Simulation summary

RhPoCl [C2/m, monoclinic] by r²SCAN+rVV10 => layer thickness z_max − z_min from atomic coordinates 2.83 Å, bulk layer spacing d 5.75 Å, distance of closest approach between atoms of different layers 3.68 Å
Ca3GeBr8 [R-3m] by r²SCAN+rVV10 => layer thickness z_max − z_min from atomic coordinates 3.17 Å, layer strain upon isolation from the bulk -0.3 %, bulk layer spacing d 6.25 Å, distance of closest approach between atoms of different layers 3.92 Å
Ba₂RhP [R3m, rhombohedral] by r²SCAN+rVV10 => layer thickness z_max − z_min from atomic coordinates 3.98 Å, layer strain upon isolation from the bulk 1.0 %, bulk layer spacing d 8.74 Å, distance of closest approach between atoms of different layers 5.24 Å
LaFeB [P4/nmm, tetragonal] by r²SCAN+rVV10 => layer thickness z_max − z_min from atomic coordinates 5.32 Å, layer strain upon isolation from the bulk -0.4 %, bulk layer spacing d 9.23 Å, distance of closest approach between atoms of different layers 4.56 Å
Ca2AlO3Br [P4/nmm] by r²SCAN+rVV10 => layer thickness z_max − z_min from atomic coordinates 12.13 Å, layer strain upon isolation from the bulk 0.0 %, bulk layer spacing d 15.00 Å, distance of closest approach between atoms of different layers 3.90 Å
C5H3CuIN3S [P21/c] by r²SCAN+rVV10 => layer thickness z_max − z_min from atomic coordinates 9.38 Å, bulk layer spacing d 9.93 Å, distance of closest approach between atoms of different layers 3.11 Å
CoPdSe₄ [P2/m, monoclinic] by r²SCAN+rVV10 => layer thickness z_max − z_min from atomic coordinates 2.80 Å, bulk layer spacing d 4.92 Å, distance of closest approach between atoms of different layers 2.91 Å
BeCN₂ [Cm, monoclinic] by r²SCAN+rVV10 => layer thickness z_max − z_min from atomic coordinates 0 Å, layer strain upon isolation from the bulk 0.0 %, bulk layer spacing d 3.16 Å, distance of closest approach between atoms of different layers 3.12 Å